Formula, Space group, System, Method, Remark, Average electron effective mass [m_0]
HgMg2Se2Te, #156, -, AK13, -, 0.24
KSnFBr2, #11, "2D form, N = 2 layers", rVV10, -, 0.50
YLuH2O2S2, #6, -, MS-PBEl, -, 1.50
Cd2HgSSe2, #156, -, r2SCAN+SOC, doubtful: the gap is so narrow that the bands may be inverted, 0.05
Ra2MgF6, I4/mmm, -, SOGGA, -, 0.40
ScBi2SbSe6, Cm, "sheet, 2 layers", r2SCAN-L, -, 0.24
LaScO3, P-6m2, -, HSE06, -, 0.51
ordered AgGaSe0.5Te1.5, #5, -, AM05, -, 0.04
CdAt2, #164, -, r2SCAN+D3(BJ), -, 0.14
Sr2SnTe3, #15, -, SOGGA, -, 0.19
KIrS2, #160, -, r2SCAN, -, 0.44
CrGaSe3, P21/m, -, r2SCAN+rVV10, doubtful, 1.76
brownmillerite dicalcium aluminate, -, -, r2SCAN, -, 0.49
KNaPH, P3m1, -, HSE06, -, 0.29
ordered Li4OBr0.5Cl1.5, #38, -, PBEsol+D3, -, 0.47
In2SeS, -, sheet, rSCAN, -, 0.22
CsIBrF, #139, -, PBEsol+D3(BJ), -, 0.38
BiSO3F, #11, -, r2SCAN, doubtful, 0.98
In3GaAl2P6, Cm, -, SCAN+rVV10, doubtful, 0.35
In2Se2S3, #12, -, r2SCAN+D3(BJ), -, 0.25
MnC2O6, #148, -, HISS, doubtful, 6.45
KMnCl3 (potassium manganese chloride), #127, -, r2SCAN, not the ground state; doubtful, 1.32
Fr5HF4, #87, -, PBEsol, -, 0.63
Sr4Mg2BiP3, Cm, -, r2SCAN, -, 0.36
ordered Sn0.25Si0.75O2, #115, -, PBEsol+D3(BJ), -, 1.04
AlGaP2Te4Se4, P1, -, WC, doubtful: it relaxed to a cell whose proportions differ from the given one's by over 8%, 0.65
ordered Hf0.25Zr0.75S2, #10, "2D form, N = 2 layers", HSE06+D3(BJ), doubtful: the result may have an error that comes from the set-up or the analysis, 0.49
SrMgP2O7 (strontium magnesium pyrophosphate), #5, -, r2SCAN, -, 0.48
La3AlS6, #146, -, r2SCAN, -, 1.02
NaTaOCl4, #12, "2D form, number of layers: 1", rev-vdW-DF2, -, 1.04
ZnGa4As4S, R3m, -, mBEEF, -, 0.07
Ca2SCl2, #164, -, PBEsol+D3, -, 0.57